DD-r2SCAN gives Ta on Hf's site next to interstitial O in HfZrO4 [Pc] (an ordered alloy, in its lowest form at each charge) (remark: not checked against measurements) a lowest principal value of the elastic dipole tensor for q = +1, E_F = E_VBM (positive = expansive) of -6.4 eV, a middle of the three eigenvalues of the elastic dipole P, charge state q = +1, Fermi level pinned at the VBM, P > 0 for expansion of 5.3 eV and a largest principal value of the elastic dipole tensor in charge state +1 with the Fermi level at the VBM (positive for lattice expansion) of 10.6 eV.
HSE predicts that As on Si's site next to Pt on Si's site in diamond cubic Si [Fd-3m] (in its lowest form at each charge) (remark: the spin is unsure) has a lowest principal value of the elastic dipole tensor for q = -1, E_F = E_VBM (positive = expansive) of -10.1 eV, a middle of the three eigenvalues of the elastic dipole P, charge state q = -1, Fermi level pinned at the VBM, P > 0 for expansion of 4.7 eV and a largest principal value of the elastic dipole tensor in charge state -1 with the Fermi level at the VBM (positive for lattice expansion) of 6.0 eV.
HSE gives C on Al's site next to a vacancy of Al in alpha-Al2O3 [R-3c] (in its lowest form at each charge) (remark: the supercell may bias an open shell's anisotropy; not checked against measurements) a lowest principal value of the elastic dipole tensor for q = -1, E_F = E_VBM (positive = expansive) of 3.9 eV, a middle of the three eigenvalues of the elastic dipole P, charge state q = -1, Fermi level pinned at the VBM, P > 0 for expansion of 8.9 eV and a largest principal value of the elastic dipole tensor in charge state -1 with the Fermi level at the VBM (positive for lattice expansion) of 14.7 eV.
r²SCAN gives interstitial Br in α-quartz GeO2 [P3121] (in the lowest form on its migration path) (remark: a rival form or path lies close; not checked against measurements) a lowest principal value of the elastic dipole tensor for q = -1, E_F = E_VBM (positive = expansive) of 8.0 eV, a middle of the three eigenvalues of the elastic dipole P, charge state q = -1, Fermi level pinned at the VBM, P > 0 for expansion of 10.1 eV and a largest principal value of the elastic dipole tensor in charge state -1 with the Fermi level at the VBM (positive for lattice expansion) of 13.4 eV.